Formula & Space group & System & Method & Result \\
\hline
TiCrC2 & R-3m & -3.6% uniaxial strain along [0001] & GGA-PBEsol & density of states within about 0.2 eV of the Fermi level 0.572 states/eV per atom; mean Fermi velocity 2.733 10⁵ m/s; energy relative to the unstrained cell 18.24 meV/atom; uniaxial stress, positive in tension -17.63 GPa \\
Sc-Ta-Al compound ScTaAl2 & Pmn21 & biaxially strained by -1% in the (001) plane & LAK & density of states within about 0.2 eV of the Fermi level 0.553 states/eV per atom \\
CaSi2 & Fm-3m & - & LAK & density of states within about 0.2 eV of the Fermi level 0.430 states/eV per atom; mean Fermi velocity 6.017 10⁵ m/s; energy relative to the R-3m structure 1067 meV/atom \\
Fe-Cu-Ni compound Fe2CuNi & R-3m & - & GGA-PBEsol & density of states within about 0.2 eV of the Fermi level 0.847 states/eV per atom; mean Fermi velocity 3.307 10⁵ m/s; largest spin moment on one atom 2.394 μB \\